Simulation summary

Formula; Symmetry; Case; Functional; Remark; Result
monoclinic As2CaCd2MgSb2Sr2; Cm; -; hybrid DFT (HSE06); -; mean distance from Sr to its 11 nearest neighbours 3.580 Å
Sr2MnZnO2S2; P3m1; -; PET-OMat-S (machine-learned potential); -; volume 20.3 Å³/atom
SnGeO4; P-421m; 2 + 2 superlattice; DFT (r2SCAN); -; bulk modulus 226 GPa
Cd2SeS; P3m1; 3 + 3 superlattice; hybrid DFT (HSE06); -; "density 5.119 g/cm³; mean distance to the nearest neighbour 2.591 Å; lattice constant a 4.258 Å; lattice constant c 20.82 Å; mean distance from Se to its 4 nearest neighbours 2.641 Å; mean distance from S to its 4 nearest neighbours 2.572 Å"
SnSe2; I-42d; -; DFT (r2SCAN); -; median energy of the optical transitions 4.878 eV
orthorhombic Li2RbSeTeTl; Pmm2; (3,3) superlattice; DFT (PBEsol); -; mean electron effective mass 0.46 m_e
Zr2C; P-3m1; -; DFT (LDA); -; density of states within about 0.4 eV of the Fermi level 0.861 states/eV per atom
YPt2Ge; P63/mmc; -; DFT (PBEsol); -; density of states within about 0.4 eV of the Fermi level 0.414 states/eV per atom
monoclinic Bi2Fe2NSr2; C2/m; -; DFT (PBEsol); not the ground state; "density 7.813 g/cm³; mean distance to the nearest neighbour 2.277 Å; lattice constant a 11.87 Å; lattice constant b 4.237 Å; lattice constant c 7.512 Å; β of the conventional cell 126.0 °"
Cs2Cd2PSb; P4mm; -; DFT (r2SCAN); -; volume 33.4 Å³/atom
cubic Hf3Sn; Pm-3n; -; hybrid DFT (HSE06); -; theoretical band gap 0.00 eV
AlTe; Fm-3m; -; DFT (r2SCAN); -; volume 24.9 Å³/atom
monoclinic Hg2MgS2Se4Zn3; Cm; -; hybrid DFT (HSE06); -; "lattice constant a 21.41 Å; lattice constant b 4.079 Å; lattice constant c 6.719 Å; density 5.669 g/cm³; mean distance to the nearest neighbour 2.462 Å; β of the conventional cell 90.05 °"
CsCN; R3m; -; WC; -; volume 24.1 Å³/atom
cubic ordered PdIn1.5Ga0.5; Pn-3m; -; DFT (LDA); doubtful; density of states within about 0.4 eV of the Fermi level 0.349 states/eV per atom
tetragonal Co8Cu2TaW; P-4m2; (1,1) superlattice; DFT (r2SCAN); doubtful: a missing or small moment may come from starting with too little spin, or none; density of states within about 0.4 eV of the Fermi level 1.339 states/eV per atom
Heusler Co2FeGa; -; -; AM05; -; "density of states within about 0.4 eV of the Fermi level 0.514 states/eV per atom; spin polarisation near the Fermi level -13.08 %; largest spin moment on one atom 2.770 μB"
tetragonal Co4Fe2SiZn; P4/mmm; (1,1) superlattice; DFT (r2SCAN); -; volume 11.0 Å³/atom
tetragonal AsPSnZn; P-4; (2,2) superlattice; DFT (r2SCAN); -; theoretical band gap 0.76 eV
Al2SbAs; P-421m; 2 + 2 superlattice; hybrid DFT (HSE06); -; theoretical band gap 1.60 eV
monoclinic CCd2SiTi4; P2/m; (1,1) superlattice; PET-OMAD-S (machine-learned potential); -; formation energy -0.33 eV/atom
tetragonal MoPt2; I4/mmm; -; DFT (PBEsol); -; "elastic constant C33 446.7 GPa; elastic constant C44 125.4 GPa; Poisson's ratio (Hill average) 0.303; longitudinal speed of sound in a polycrystal 5.049 km/s; transverse speed of sound in a polycrystal 2.682 km/s; elastic Debye temperature 362.2 K"
monoclinic ordered TaPtSi0.25Ge0.75; Pm; -; BEEF-vdW; doubtful: it includes the strain energy of another functional's geometry; formation energy -0.43 eV/atom
monoclinic ordered Si0.5Ge0.5; P21; (4,4) superlattice; DFT (r2SCAN); -; median energy of the optical transitions 2.874 eV